DFT results

| crystal | space group | functional | remark | result |
|---|---|---|---|---|
| Ag2In3 | P-3m1, no. 164 | PBEsol | - | lowest optical phonon at the zone centre (negative if imaginary) 51.60 cm⁻¹ |
| PtCu2 | I4/mmm, no. 139 | PET-OMat-S (machine-learned potential) | - | energy of formation -0.1 eV per atom |
| ordered Ta0.5Nb0.5W | C2/c, no. 15 | PBE | - | lattice constant a 6.481 Å; lattice constant b 9.154 Å; lattice constant c 5.583 Å; density 15.68 g/cm³; mean distance to the nearest neighbour 2.792 Å; β of the conventional cell 124.9 ° |
| GaIn2B5N8 | Pm, no. 6 | PBEsol | doubtful | static permittivity 14 |